* gaseous NiBr, name: nickel monobromide: CCSD(T)//ωB97X-D3(BJ) (remark: not checked against measurements) vertical IE 9.09 eV, vertical electron affinity (VEA) 1.35 eV
* gaseous GeMe3(NHtBu), name: (tert-butylamino)trimethylgermane: ωB97M-V//ωB97X-D3(BJ) (remark: not checked against measurements) vertical IE 8.08 eV, adiabatic IE 7.53 eV